Simulation summary

formula & space group & system & method & remark & antisite concentration at 1000 K from a DFT-scaled cluster expansion of a machine-learned potential [%] & ordering energy from an MLIP-based cluster expansion, scaled to DFT [meV atom⁻¹] \\
\hline
Sr$_{2}$PdCu & P2$_{1}$/m, #11 & pair: Cu Pd & PET-MAD, in a cluster expansion on structures that the potential relaxed and DFT didn't & not scaled to DFT & 50 & 13 \\